Computed values

At the HSE06 on r²SCAN+rVV10 geometries level, zinc blende Al0.75Sc0.25N with C on 2.08% of the anion sites and O on 2.08% of the anion sites (cell and ions relaxed to zero stress, single Al₃₆Sc₁₂CN₄₆O SQS cell) (remark: not checked against measurements) shows a ΔEv relative to wurtzite (anion alignment) of -0.16 eV and a conduction band edge position relative to the wurtzite conduction band edge, aligned at the anions of -0.78 eV.

At the rev-vdW-DF2 level, an adlayer of EtCp on Al-terminated Ni2Al3(10-11) (in-plane cell area 1.93 nm²) (remark: not checked against measurements) shows a ΔEf per adsorbate at 4.1 nm^-2 vs. CH₄(g) and H₂(g), mean of 6.21 eV.

At the r²SCAN+rVV10 level, the reaction Zn-O + H2O → Zn-OH + H-O of one molecule with one Zn-O bond in ZnSnO₃ with an amorphous structure (single representative site, r(Zn–O) = 1.99 Å, 4 O on the attacked Zn, 4 Zn on the leaving O, angles to the bond 90°/109°/113°) (remark: a learned potential made the glass; other bonds change too; the energy may include a settling of the glass; the search may have missed a lower form) shows a ZPE correction to ΔE_rxn (relative to the separated gas molecule and glass) of 0.13 eV.

According to ωB97M-V//r²SCAN+rVV10, the reaction YCl3* → YCl3(g) at the added Y atom (originally bonded to 6 F) on YF3(010) with one added YF3 unit (1.66 nm² cell) (remark: not checked against measurements; a state may be metastable) has a desorption energy (E_des) of the etch product of 2.99 eV.

According to PBE0-D3(BJ)/SMD//B3LYP-D4, the aqueous cleavage of the Si-Si bond of SiH2-SiH2 in the ring SiH2(SiH2)4 (a cluster model of amorphous silicon) by OH⁻ (3 further explicit waters, etchant at 1 mol/L, associative path) (remark: this method missed its lab check) has a complexation free energy at 25 °C (reactant complex minus separated reactants) of 36.3 kJ mol⁻¹, a free energy of the Si–O bond-forming transition state TS1 relative to the isolated reactants at 25 °C of 50.2 kJ mol⁻¹, a ΔG for forming the first intermediate, an adduct, from the separate reactants at 25 °C of 29.6 kJ mol⁻¹, a Gibbs free energy of TS2 (Si–Si bond cleavage) relative to the separated reactants at 25 °C of 54.9 kJ mol⁻¹, a ΔG(separated reactants → Int2) at 25 °C, with the bond cleaved and a new substituent on the central atom of 19.1 kJ mol⁻¹ and a Gibbs free energy of TS3 (H transfer) relative to the separated reactants at 25 °C of 27.5 kJ mol⁻¹.

According to HSE06 on r²SCAN geometries, the tellurium recoil atom in diantimony tritelluride (tetradymite structure, PKA bonded to 3 Sb, 140-atom supercell at 0 K, r2SCAN+rVV10 lattice, recoil along [0.93 -1 0.07 0.06], 19° from the nearest bond direction, impact parameter 1.0 Å with the Sb atom 2.8 Å ahead, single trajectory at 18.8 eV recoil energy) (remark: not checked against measurements) has a trajectory's peak potential energy above that of the defect-free crystal of 10.59 eV.

At the r²SCAN level, B on Al's site next to Ge on Al's site in wurtzite AlN (P63mc) (charge -1) shows a Bader charge on a single N atom at 3.6 Å from the defect centre of -2.24 e, a Bader charge on a single Al atom at 3.7 Å from the defect centre of 2.41 e, a mean QTAIM charge q(N) of 2 atoms 3.7 Å from the centre of the defect of -2.41 e, a mean QTAIM charge q(Al) of 2 atoms 3.8 Å from the centre of the defect of 2.41 e, a Bader charge on a single Al atom at 4.0 Å from the defect centre of 2.41 e and a mean QTAIM charge q(Al) of 2 atoms 4.3 Å from the centre of the defect of 2.41 e.

At the r²SCAN+rVV10 level, the reaction OH* + EtOH → OEt* + H2O (surface group's replacement) on (-111) surface of monoclinic HfO₂, hydroxylated with 2.3 terminal and 2.3 bridging OH per nm² (in-plane supercell area of 1.31 nm²) (remark: the saddle covers only part of the step) shows a surface-normal dipole of the simulation cell at the TS minus that of the surface before reaction (positive outwards) of 0.26 e Å.

According to G0W0@ωB97X-D3(BJ)//ωB97X-D3(BJ), gaseous Y(NHMe)3 (name: tris(methylamido)yttrium) (remark: not checked against measurements) has a BE of occupied level 7 (levels counted from the highest, degeneracies grouped) of 14.3 eV, a BE of occupied level 8 (levels counted from the highest, degeneracies grouped) of 15.1 eV, a BE of occupied level 9 (levels counted from the highest, degeneracies grouped) of 15.4 eV, a BE of occupied level 10 (levels counted from the highest, degeneracies grouped) of 20.8 eV, a BE of occupied level 11 (levels counted from the highest, degeneracies grouped) of 25.7 eV and a BE of occupied level 12 (levels counted from the highest, degeneracies grouped) of 31.3 eV.

According to LAK on r²SCAN geometries, an O atom (bonded to 2 In and 2 Ga; 2.79 Å from the defect) at interstitial H (charge -1; as a hydroxyl; nearest metals In at 2.6 Å, In at 2.6 Å, Zn at 2.8 Å, In at 2.9 Å and Zn at 3.1 Å) in amorphous In-Ga-Zn-O (In:Ga:Zn = 2:1:2) (remark: such values missed their lab check; a learned potential made the glass; it may ionize in a larger cell; metals trap two of the electrons, and in HSE06 such forms are almost never as stable as charge +1) has a ¹⁷O C_Q of 3.60 MHz.

At the HSE level, the Zr_Ga-Ca_Ga complex in monoclinic gallium sesquioxide (charge +1, spin 1/2, on the Ga site with 6 O at a mean 2.00 Å and the Ga site with 6 O at a mean 2.00 Å, about C1 symmetry, nucleus: O with 3 Ga at 1.86 to 1.95 Å, 2.74 Å from the atom with the most spin) shows a ¹⁷O principal hyperfine coupling constant (smallest in magnitude) of -0.79 MHz, an intermediate-magnitude principal value of the ¹⁷O hyperfine tensor of -1.12 MHz, a largest-magnitude principal value of the ¹⁷O hyperfine tensor of -24.8 MHz and an A_iso^core(¹⁷O) of 6.37 MHz.

According to LAK on r²SCAN geometries, a Ga atom (bonded to 5 O; 3.46 Å from the defect) at an O vacancy holding one H (charge +1; as H on metal; the missing O was bonded to 2 In and 2 Ga; nearest metals Ga at 1.8 Å, In at 2.2 Å, Ga at 2.3 Å, In at 2.4 Å and Ga at 3.4 Å) in amorphous indium gallium oxide with an atomic In:Ga ratio of 2:1 (remark: such values missed their lab check; a learned potential made the glass; the structure isn't a minimum in HSE06) has a C_Q(⁷¹Ga) of -15.7 MHz.

At the HSE06-D3(BJ)//r²SCAN+rVV10 level, the etch step (*Br)(*O)2ZnBr → the surface without it + ZnBr2(g) (ZnBr2 leaving; once the site has reacted with 2 HBr) on InGaZnO₄ (amorphous, clean surface) (at the Zn that starts bonded to O at 1.92, O at 2.03, Br at 2.33 and Br at 2.63 Å, whose 1.92 Å bond breaks, whose 2.03 Å bond breaks, 1.16 nm² cell) (remark: not checked against measurements; a higher saddle may lie on the way; it's only for a move to another site; one patch of a glass that a learned potential made; other bonds change too; the saddle covers only part of the step; the saddle may be that of another motion) shows an activation barrier of 0.95 eV, a transition-state energy relative to the adsorbed products of 0.43 eV and an overall Ea (max. rise from any state to a later one, incl. desorption) of 2.23 eV.

At the r²SCAN level, an extra Ta atom in amorphous Ir45Ta55 (relaxed from the largest voids, mean over sites) (remark: not checked against measurements; a learned potential made the glass) shows a solution energy with bulk tantalum as the reference state of 0.51 eV.

At the HSE06 ΔSCF on r²SCAN+rVV10 geometries level, a surface Ge atom (bonded to 3 Ge, and to Ta of the adsorbate; 0.3 Å above the adsorbate-free surface's top heavy atom) beside the adsorbed product of the step Ge-H* + Ta(NMe2)5 → Ge-Ta(NMe2)4* + HNMe2 on Ge(100)-(2×1), with one H on each dimer atom (coverage 0.78 per nm²) (remark: its lab check passed, but had no case like this; a 3p hole stands in for the 3d one; the product may have lower forms) shows a Ge 3d5/2 core-level binding energy (CLBE, from the surface's pre-adsorption vacuum level, aligned to one measured peak) of 33.32 eV and a Ge 3d5/2 chemical shift referenced to the substrate's own Ge 3d5/2 line of -0.38 eV.

According to PBEsol on HSE06 geometries, B on C's site next to S on C's site in 4H-SiC (P63mc) (4H polytype, charge 0, spin 1/2, on the hexagonal site of C and the quasi-cubic site of C, about C1 symmetry, nucleus: Si with 3 C at 1.84 Å and 1 S at 2.28 Å, with the most spin) (remark: probably depends on the cell's size; the isotropic part lacks core polarization) has a ²⁹Si isotropic hyperfine coupling constant of -33.1 MHz and an axial component b of the ²⁹Si hyperfine tensor (A∥ = a + 2b) of -21.1 MHz.

At the HSE06-D3(BJ)//r²SCAN+rVV10 level, the reaction SiH3CH3(g) → SiH3* + CH3* (dissociative adsorption; SiH3 goes to the Sn atom and CH3 to the Ge atom) at the two atoms of one dimer (bare Ge and bare Sn) on otherwise H-covered Ge(001)-2×1 (2.56 nm² cell) (remark: r2SCAN+rVV10 missed its lab check on barriers; the saddle covers only part of the step) shows an activation energy with respect to the adsorbed reactant of 1.48 eV and an energy of the transition state above the separated reactants of 0.85 eV.

According to DD-r²SCAN, the Y_Al-N_O complex in α-aluminum(III) oxide (R-3c) (ground-state configuration in each charge state) (remark: not checked against measurements) has a lowest eigenvalue of the elastic dipole tensor in charge state +1, with the Fermi level at the VBM (positive for lattice expansion) of 18.5 eV, a middle of the three eigenvalues of the elastic dipole P, charge state q = +1, Fermi level pinned at the VBM, P > 0 for expansion of 26.7 eV and a largest eigenvalue of the defect force-dipole tensor at charge +1, with the Fermi level at the valence band edge (positive when the defect expands the lattice) of 33.7 eV.

At the DD-PBE0 on r²SCAN geometries level, a single interstitial Sr atom in a-La₂O₃ (charge state q = +2, arithmetic mean over cells) (remark: not checked against measurements; a learned potential made the glass; a saddle is unconfirmed; the glass settles at the lowest site, which raises the barrier) shows an effective migration barrier over 10 Å, measured from the lowest site of 6.69 eV.

According to a collision-limit estimate on PBE0-D3(BJ), the gas-phase reaction Cu(nacnac)(NH3) → Cu(nacnac) + NH3 (nacnac: N,N'-dimethyl-2,4-pentanediiminato) (remark: not checked against measurements) has an upper-bound log10 k(p→∞) at 200 °C, with k in s⁻¹ of 9.0, an upper-bound log10 k(p→∞) at 300 °C, with k in s⁻¹ of 10.4 and an upper-bound log10 k(p→∞) at 400 °C, with k in s⁻¹ of 11.3.

According to GGA-PBEsol, a single Au adatom at an A step (with a square microfacet) of Os(0001) (remark: the same calculation in r2SCAN+rVV10 missed its lab check on metal adatoms) has an Ead at the lower side of the step edge (isolated-atom reference, negative = stable) of -4.558 eV.

According to r²SCAN+rVV10, CF₂ on a graphite(0001) slab (molecular adsorption, coverage 0.77 nm⁻²) (remark: not checked against measurements) has an Ead (negative values indicate attraction to the surface) of -0.23 eV.

At the HSE level, interstitial C near the interface of SiO2 on 4H-SiC(11-20) (0.7 Å into the amorphous SiO2 from interface 2, bonded to 1 C + 1 O at charge +2, bonded to 1 C + 1 O + 1 Si at charge -2) (remark: one site in one model) shows a net spin magnetic moment in charge state -2 of 0.00 Bohr magnetons, a minimum bond length at the C atom (C–O bond), charge state -2 of 1.389 Å and an IAO-based partial atomic charge on C at total charge -2 of -0.37 e.

According to r²SCAN, a Zn atom (bonded to 5 O; 2.66 Å from the defect) at interstitial H (charge +1; as a hydroxyl; nearest metals Zn at 2.3 Å, Ga at 2.5 Å, Ga at 2.6 Å, Zn at 2.7 Å and Ga at 3.1 Å) in amorphous In-Ga-Zn-O (In:Ga:Zn = 1:3:6) (remark: not checked against measurements; a learned potential made the glass; without the cell's charged background, about 0.2 eV higher per unit of positive charge; with the core hole its sign may differ) has an initial-state Zn 1s core-level binding energy shift relative to the Zn average in the defect-free film of 0.37 eV and a Zn 1s BE shift (initial state only, same atom, defective minus pristine) of 0.40 eV.